Simulation summary

Q: What does PET-MAD-S 1.6 (machine-learned potential) give for magnesium cadmium mercury sulfide (MgCdHg3S5) in R3m ((10-10) in-plane biaxial strain of -1.5%)?
A: The minimum optical phonon frequency ω_min at the Γ point (imaginary modes negative) is 16.83 1/cm.